Calculated properties

DFT (r2SCAN) predicts that a single Gd ↔ Mo site swap in Mo₃Gd₂O₁₂ (space group #32) (charge: 0) has a close anti-site pair energy of 5.47 eV.